DFT results

According to BEEF-vdW, Si<sub>3</sub>C<sub>2</sub>Sn (#156) has a formation energy of 0.4 eV/atom. At the DFT-HSE06 level, MoSn<sub>3</sub>S<sub>2</sub>Se<sub>6</sub> (#156) (remark: doubtful: it includes the strain energy of another functional's geometry) shows a formation energy of -0.3 eV/atom. According to rev-vdW-DF2, Zr<sub>2</sub>STe<sub>3</sub> (#6) has a formation energy of -1.1 eV/atom. At the MACE-MPA-0 (machine-learned potential) level, LuIrFeB<sub>2</sub> (#119) shows a formation energy of -0.6 eV/atom. According to DFT-HSE06, PbCd<sub>4</sub>Te<sub>5</sub> (#139) (remark: doubtful: it includes the strain energy of another functional's geometry) has a formation energy of -0.4 eV/atom. At the DFT (LDA) level, ScHf<sub>2</sub>N<sub>3</sub> (#164) (remark: doubtful: it includes the strain energy of another functional's geometry) shows a formation energy of -2.5 eV/atom. According to DFT-r2SCAN, Sc<sub>2</sub>Co<sub>3</sub>Si (#194) has a formation energy of -0.5 eV/atom. At the DFT-PBEsol level, Ni2In-type dicobalt germanide shows a formation energy of -0.2 eV/atom.